First-principles data

When MnP-type NiSi (Pnma) ((011) single crystal, transport along [100], fully diffuse surface scattering (p = 0)) is calculated with r2SCAN + a Boltzmann size-effect model (remark: not checked against measurements; its bulk resistivity comes from a calculation that missed its lab check), the square-wire resistivity at 295 K (5 nm wide) is 20.9 μΩ cm, the square-wire resistivity at 295 K (10 nm wide) is 15.3 μΩ cm and the square-wire resistivity at 295 K (20 nm wide) is 12.2 μΩ cm.